DFT results

DFT-r2SCAN gives a Zn atom (bonded to 4 O at 1.85 to 2.12 Å) in low-density non-crystalline InGaZnO₄ (mass density 5.53 g/cm³) (melt-quench model no. 4, without defects) (remark: such values missed their lab check; a learned potential made the glass) a quadrupole coupling C_Q of ⁶⁷Zn of 29.4 MHz and a field-gradient asymmetry η of 0.69.
ωB97X-D3(BJ) predicts that gaseous FeI (name: iron monoiodide) (remark: a ground state's spin is unsure) has a Hirshfeld charge on the Fe atom of 0.26 e, a Hirshfeld charge on the I atom of -0.26 e, a Hirshfeld spin population on the Fe atom of 4.75 and a Hirshfeld spin population on the I atom of 0.25.